Calculated properties

acetic acid adsorbed on α-quartz SiO2(0001) with 9.7 geminal silanols per nm², molecular adsorbate, areal density 0.70 nm⁻² | ωB97M-V//r²SCAN+rVV10 (remark: the same calculation in r2SCAN+rVV10 missed its lab check) | binding energy to the surface (negative if bound): -0.67 eV
inward diffusion of C at the W(110) surface, 1.8 C atoms/nm², from its most stable site up to 2.15 Å deep to that 2.15 to 4.3 Å deep | BEEF-vdW on rescaled rev-vdW-DF2 geometries | overall electronic energy barrier (w/o ZPVE): 2.49 eV
reaction Al(acac)(CH3)2* → Al(CH3)2* + acac* on Rh(111), acac: acetylacetonate | optB88-vdW//rev-vdW-DF2 (remark: the same calculation in rev-vdW-DF2 missed its lab check; a bond is so stretched that an adsorbate may be little more than its pieces) | forward activation barrier from the adsorbed reactant: 1.06 eV
a-InGaO (In:Ga = 1:1), O atom (bonded to 1 In and 2 Ga; 3.74 Å from the defect) at interstitial H (charge +1; as a hydroxyl; nearest metals Ga at 2.4 Å, In at 2.6 Å, In at 2.6 Å, In at 2.9 Å and In at 3.2 Å) | LAK on r²SCAN geometries (remark: such values missed their lab check; a learned potential made the glass) | ¹⁷O C_Q: 3.12 MHz
gas-phase reaction Ru(dmpd)2 → Ru(CH3C(CH2)CHC(CH2)CH2) + Hdmpd, Hdmpd: 2,4-dimethyl-1,3-pentadiene, dmpd: 2,4-dimethylpentadienyl | PBE0-D3(BJ) (remark: not checked against measurements) | molar reaction enthalpy at 298 K: 395.9 kJ/mol | entropy change on reaction at a temperature of 298 K and a pressure of 1 bar: 245 J/(mol K)
water attack on Si(GeH3)2(OH)–H (molecular model of SiGe) with Si–H bond scission in the aqueous phase, associative route in pure H₂O, 3 explicit waters in addition to the reactants | PBE0-D3(BJ)/SMD//B3LYP-D4 (remark: this method missed its lab check) | free energy of the pre-reaction complex with respect to the isolated reactants at 25 °C: 7.1 kJ/mol | Gibbs energy of the addition intermediate at 25 °C measured from the isolated reactants: 82.8 kJ/mol | free energy of the second transition state (Si–H bond breaking and hydrogen transfer) with respect to the isolated reactants at 25 °C: 92.1 kJ/mol | ΔG of the product complex vs. separated reactants (25 °C): -56.6 kJ/mol
H-covered Si0.5Ge0.5(100) surface (2×1, 1 H on each dimer atom), etch step (*Ge)(*Si)Si(OH)2 + H2O(g) → (*Si)Si(OH)3 + *GeH (H2O breaking the Si-Ge back bond; once the site has reacted with 1 H2O), at the Si that starts bonded to O at 1.64, O at 1.65, Si at 2.36 and Ge at 2.40 Å, whose 2.40 Å bond breaks, 1.22 nm² cell | rev-vdW-DF2//r²SCAN+rVV10 (remark: r2SCAN+rVV10 missed its lab check on barriers; one random arrangement of the alloy) | barrier height ΔE‡ above the adsorbed pre-reaction complex: 1.07 eV | transition-state energy relative to the separated reactants: 0.60 eV | reverse barrier: 1.12 eV
reaction Ti(CH3CH(CH3)O)3(CH3C(CH3)O)* → Ti(CH3CH(CH3)O)3* + CH3C(CH3)O* on N/Ti-terminated TiN(100) | harmonic transition-state theory on optB88-vdW//rev-vdW-DF2 (remark: the same calculation in rev-vdW-DF2 missed its lab check on barriers) | log10 of the forward rate constant in s⁻¹ at 200 °C: -1.2 | log10 of the forward rate constant in s⁻¹ at 300 °C: 1.9 | log10 of the forward rate constant in s⁻¹ at 400 °C: 4.0 | base-10 logarithm of the per-site reverse rate constant in s⁻¹ at 300 °C and unit coverages: 9.8